transition-state theory on rev-vdW-DF2//r²SCAN+rVV10 (no better than guessing on published processes) predicts that the initial uptake of tricarbonyl(1,3-cyclohexadiene)ruthenium with no inhibitor on bare TiN(100) versus amorphous Si3N4 with 4.3 NH2 and 4.3 NH per nm² (precursor at 10 Pa) (remark: this method missed its lab check on sticking probabilities; first steps on ideal surfaces, not a film's selectivity; one patch of a glass that a learned potential made; the limits are for a further step that takes 1 s or no time; the slab has a lower form; this approach missed its lab check on selectivity; uptake on TiN(100) may be too high) has a lower bound on log₁₀(r_TiN(100)/r_Si3N4) at 150 °C of 9.7, a lower bound on log₁₀(r_TiN(100)/r_Si3N4) at 250 °C of 7.6, a lower bound on log₁₀(r_TiN(100)/r_Si3N4) at 350 °C of 6.2, an upper limit of log10 of the uptake rate on TiN(100) over that on Si3N4 at 150 °C of 14.7, an upper limit of log10 of the uptake rate on TiN(100) over that on Si3N4 at 250 °C of 11.5 and an upper limit of log10 of the uptake rate on TiN(100) over that on Si3N4 at 350 °C of 9.3.